Compound  Symmetry  Method  Formation energy from the elements [eV per atom]
Ni5Pt2  Cmmm  r2SCAN  -0.1